First-principles data

PET-OMAD-S (machine-learned potential) run on TiZnSi in Cmcm, no. 63 finished: Hill-averaged shear modulus GH = 47.08 GPa, E_Hill = 124.3 GPa, Poisson's ratio (Voigt–Reuss–Hill average) = 0.320, longitudinal sound velocity vl (polycrystalline) = 5.723 km s⁻¹, isotropic aggregate VS = 2.943 km s⁻¹, ΘD (elastic) = 403.4 K
PET-MAD-S 1.6 (machine-learned potential) run on Ge3S2Te in P-3m1, no. 164 finished: Hill-averaged shear modulus GH = 38.30 GPa, E_Hill = 94.33 GPa, elastic stiffness constant C11 = 108.8 GPa, elastic stiffness constant C12 = 32.44 GPa, elastic stiffness constant C13 = 40.06 GPa, elastic stiffness constant C33 = 86.17 GPa
SOGGA run on Ba2SrAs2 in P-3m1, no. 164 finished: Hill-averaged shear modulus GH = 14.39 GPa, E_Hill = 37.94 GPa, elastic stiffness constant C11 = 56.90 GPa, elastic stiffness constant C12 = 31.13 GPa, elastic stiffness constant C13 = 21.99 GPa
PET-OMAD-S (machine-learned potential) run on InGa4As3NSb in Cm, no. 8 finished: Hill-averaged shear modulus GH = 35.66 GPa, E_Hill = 91.14 GPa, largest normal-mode wavenumber at the simulation cell's Brillouin-zone center = 538.7 1/cm, enthalpy of mixing ΔH_mix from the Cm end members InGa4As4Sb and InGa4N4Sb = 43.69 meV atom⁻¹, Poisson's ratio (Voigt–Reuss–Hill average) = 0.278, Vickers hardness (empirical model) = 5.384 GPa
GGA-PBEsol run on YScPt2Sb2 in P-4m2, no. 115 finished: Hill-averaged shear modulus GH = 56.33 GPa, E_Hill = 145.7 GPa, largest normal-mode wavenumber at the simulation cell's Brillouin-zone center = 242.5 1/cm, enthalpy of mixing ΔH_mix from the F-43m end members YPtSb and ScPtSb = 10.12 meV atom⁻¹, Poisson's ratio (Voigt–Reuss–Hill average) = 0.293, longitudinal sound velocity vl (polycrystalline) = 4.474 km s⁻¹
PET-OMat-S+D3(BJ) (machine-learned potential) run on Ca6GeO8 in Fm-3m, no. 225 finished: Hill-averaged shear modulus GH = 72.01 GPa, E_Hill = 177.0 GPa, elastic stiffness constant C11 = 212.7 GPa, elastic stiffness constant C12 = 57.19 GPa, elastic stiffness constant C44 = 68.42 GPa, Poisson's ratio (Voigt–Reuss–Hill average) = 0.229
MACE-MPA-0 (machine-learned potential) run on ordered Sr3Sn0.5Si0.5O in Fm-3m, no. 225 finished: Hill-averaged shear modulus GH = 36.22 GPa, E_Hill = 86.14 GPa, largest normal-mode wavenumber at the simulation cell's Brillouin-zone center = 299.7 1/cm, Poisson's ratio (Voigt–Reuss–Hill average) = 0.189, longitudinal sound velocity vl (polycrystalline) = 4.637 km s⁻¹, isotropic aggregate VS = 2.871 km s⁻¹
GGA-PBEsol run on AgCdScSe3 in Cm, no. 8 finished: Hill-averaged shear modulus GH = 8.50 GPa, E_Hill = 24.21 GPa, Poisson's ratio (Voigt–Reuss–Hill average) = 0.425, longitudinal sound velocity vl (polycrystalline) = 3.560 km s⁻¹, isotropic aggregate VS = 1.288 km s⁻¹